First-principles data

compound & theory & remark & segregation energy from the same defect in bulk RuAl (negative if bound) [eV] \\
\hline
diffusion of the Ru vacancy along the Σ3 (111)[1-10] symmetric tilt grain boundary in CsCl-type RuAl & RPBE & not checked against measurements & -0.64 \\